Calculated properties

PET-OMAD-S (machine-learned potential) predicts that Pb4CCl4 (space group I4/mmm) has a single-crystal elastic constant C44 of 1.58 GPa, a ν (Hill average) of 0.455, a polycrystalline longitudinal sound velocity of 2.688 km s⁻¹, an aggregate shear-wave velocity V_S of 0.772 km s⁻¹ and a θ_D from the mean sound velocity of 90.41 K.